Simulation summary

InGa$_{2}$BAs$_{4}$ in R3m by DFT (PBEsol) (remark: without LO-TO splitting) => top zone-centre optical mode 613 1/cm
Sc$_{2}$FeCuCo$_{4}$C$_{2}$ in I4/mmm, at p = 8 GPa by SevenNet-l3i5 (machine-learned potential) (remark: without LO-TO splitting) => top zone-centre optical mode 628 1/cm
NiSnF6 in R-3, at 2.5 GPa by MACE-MPA-0 (machine-learned potential) (remark: without LO-TO splitting) => top zone-centre optical mode 602 1/cm
Cu2Ni3Sn2 in R-3m by DFT (PBEsol) (remark: without LO-TO splitting) => top zone-centre optical mode 258 1/cm
MgAg$_{2}$SnSe$_{4}$ in I$\bar{4}$2m, biaxial ε$_{∥}$ = +1%, (100) plane by HSE06 hybrid DFT (remark: without LO-TO splitting) => top zone-centre optical mode 279 1/cm
Cd2HfO4 in C2/m by SevenNet-l3i5+D3(BJ) (machine-learned potential) (remark: without LO-TO splitting) => top zone-centre optical mode 663 1/cm
NaMgCuSe2 in P2/c by MACE-MPA-0 (machine-learned potential) (remark: without LO-TO splitting) => top zone-centre optical mode 317 1/cm
Li2Tl2STe3 in C2 by HSE06 hybrid DFT (remark: without LO-TO splitting) => top zone-centre optical mode 364 1/cm